Calculated properties

We ran DFT-HSE06 on Ge3Si (Pmmn) and found that its unit cell dimension a is 3.975 Å, its lattice parameter b is 7.949 Å and its lattice parameter c is 5.605 Å. We ran RS-DDH on BiLa₂SbO₄Te₂ (Amm2) and found that its calculated E_gap is 1.2 eV. We ran DFT-HSE06 on In₆Zr₅Mg (P1̄) and found that its average DOS within approximately ±0.4 eV of the Fermi level is 0.443 states/eV per atom. We ran CAM-B3LYP on a neutral vacant O site (VO) in Ra₂NaO₆At (Fm3̄m) (30 atoms per supercell) and found that its calculated gap between the highest occupied and lowest unoccupied levels is 3.914 eV. When InGa3AlP5 (Imm2) is calculated with DFT-HSE06, the calculated minimum direct energy gap is 2.112 eV and the hole conductivity effective mass (directional harmonic mean) is 0.276 m0. When the (010) surface of Hf4RhPd (Cmmm) (10.5 Å film) is calculated with DFT (LDA) (remark: doubtful: it includes the strain energy of another functional's geometry), the surface energy is 2.9 J/m^2. We ran DFT-HSE06 on the L12 Al₃Ti (111) surface (Pm3̄m) (6.8-Å-thick slab) and found that its average DOS within approximately ±0.2 eV of the Fermi level is 0.262 states/eV per atom. We ran DFT-r2SCAN on In₂CaS₄ (I422) and found that its hole conductivity effective mass (directional harmonic mean) is 0.795 m0. We ran BEEF-vdW on the SnAu₂Ba₂ (100) surface (Immm) (9.5-Å-thick slab) (remark: doubtful) and found that its average DOS within approximately ±0.2 eV of the Fermi level is 0.552 states/eV per atom. We ran DFT-PBEsol on a Fe substitutional on Ru (FeRu) in Co₃Ru₃MoW (P6̄m2) (1 out of 9) and found that its average DOS within approximately ±0.4 eV of the Fermi level is 0.960 states/eV per atom. We ran TPSS on Al₉Ru₂Y₃ (Immm) and found that its average DOS within approximately ±0.4 eV of the Fermi level is 0.412 states/eV per atom. We ran DFT-r2SCAN on the (001) surface of AuCuIn (I4/mmm) (6.8 Å film) and found that its avg. NN distance r_NN is 2.728 Å, its film thickness measured between the outermost atomic centers is 4.201 Å and its separation of the closest pair of atoms is 2.685 Å. We ran DFT-PBEsol on a neutral vacant In site (VIn) (site 3 of 3) in a sheet of ordered In₀.₈₇₅Ga₀.₁₂₅Se (32-atom supercell, referenced to the pure elements) and found that its E_f is 2.3 eV. We ran HSEsol on InIr₄Ti₃ (P4/mmm) and found that its average DOS within approximately ±0.4 eV of the Fermi level is 0.379 states/eV per atom. When a neutral Rh antisite on the Zn site (RhZn) in Ga₂ZnRh₄Mg (P4/mmm) (32 atoms per supercell) is calculated with DFT-PBEsol, the average DOS within approximately ±0.4 eV of the Fermi level is 0.449 states/eV per atom. We ran rMS-RPBEl on neutral interstitial He (Heᵢ) in ZrAgKF₆ (P312) (27-atom supercell, referenced to the pure elements) (remark: doubtful: it includes the strain energy of another functional's geometry) and found that its E_f is 0.2 eV.